Within r²SCAN+rVV10, pyridine adsorbed on bare α-Al2O3(1-102) (coverage 0.82 × 10¹⁴ cm⁻², molecular state) is found to have a minimum N-Al distance between adsorbate N and surface Al of 2.00 angstrom.